DFT results

Within DFT-PBEsol, orthorhombic CrCS (Pmn2$_1$) (-1% uniaxial strain along [001]) is found to have a lattice parameter a of 2.894 Å, a length of lattice vector b of 5.252 Å, a lattice constant c of 4.230 Å, a D$_{calc}$ of 4.962 g/cc, a mean NN distance of 1.797 Å and a minimum first-shell coordination distance d$_{min}$ of S of 1.712 Å.